Task: estimate the DFT-r2SCAN result for TiRh6Al5 in Cmmm.
Answer: unscreened plasma energy of free electrons 3.53 eV, least unscreened plasma energy over polarisations 3.31 eV, lowest plasmon 19.66 eV, sunlight absorbed by an opaque piece 51 %, daylight through a 10 nm film 30 % and width of hyperbolic range 0.00 eV

Task: estimate the r2SCAN+U result for trigonal FeIrLaO6 in P312, no. 149.
Answer: bulk over shear modulus 2.87, longitudinal sound speed 5.54 km/s, transverse sound speed 2.70 km/s, mean sound speed 3.03 km/s, Debye temperature 380 K and minimum lattice thermal conductivity 1.1 W/(m K)